When a sheet of GeNi3Te2 in P63/mmc (2 ML) is calculated with rMS-RPBEl, the work function is 4.14 eV. We ran r²SCAN on a (010)-oriented CaRhZn surface in Pnma (13.1 Å thick) and found that its work function is 3.45 eV. When a (101)-oriented CGa2V6 surface in I4/mmm (17.6 Å thick) is calculated with r²SCAN, the work function is 4.34 eV. When a (11-20)-oriented Sc2SeTe surface in P63/mmc (3.9 Å thick) is calculated with HSE, the work function is 3.73 eV. We ran HSE on a (110)-oriented Ir4Sc3Ti surface in P4/mmm (10.9 Å thick) and found that its work function is 4.19 eV. We ran HSE on Ga incorporated on the Sn sublattice (Ga_Sn) in a sheet of Se4SnZr (doped with 25% gallium) and found that its work function is 6.54 eV. When the (11-20) surface of CaRu2O6 in P-31m (7.8 Å film) is calculated with SCAN+rVV10, the work function is 5.22 eV. We ran rVV10 on a (001)-oriented Pd4Te surface in P-421c (8.6 Å thick) and found that its work function is 4.92 eV.